* SiHSiH(a) → 2 SiH(a) over Ru(10-11): harmonic transition-state theory on rev-vdW-DF2 (remark: this method missed its lab check on barriers; an adsorbate has partly split) log10 of the forward rate constant in s⁻¹ at 200 °C 5.2, log10 of the forward rate constant in s⁻¹ at 300 °C 6.5, log10 of the forward rate constant in s⁻¹ at 400 °C 7.5
* CHCHC(O)CHCHCCH* dissociation into CHCHC(O)CHCHC* and CH* on Mo(110): harmonic transition-state theory on r2SCAN+rVV10//rev-vdW-DF2 (remark: the same calculation in rev-vdW-DF2 missed its lab check on barriers) log10 of the forward rate constant in s⁻¹ at 200 °C 6.1, log10 of the forward rate constant in s⁻¹ at 300 °C 7.3, log10 of the forward rate constant in s⁻¹ at 400 °C 8.2, log10 kb (s⁻¹ per site, unit coverages) at 300 °C 1.3
* Rh(CH2CHCH2)(CO)2* dissociation into Rh(CO)2* and CH2CHCH2* on Rh(211): harmonic transition-state theory on optB88-vdW//rev-vdW-DF2 (remark: the same calculation in rev-vdW-DF2 missed its lab check on barriers; an earlier saddle may be higher) log10 of the forward rate constant in s⁻¹ at 200 °C 13.0, log10 of the forward rate constant in s⁻¹ at 300 °C 13.1, log10 of the forward rate constant in s⁻¹ at 400 °C 13.1, log10 kb (s⁻¹ per site, unit coverages) at 300 °C 9.2, log10 of the reactive sticking probability at 300 °C 0.0